When ordered Hg₀.₃₇₅Zn₀.₆₂₅O [Pm, monoclinic] is calculated with PBE, the ΔEf is -0.91 eV atom⁻¹.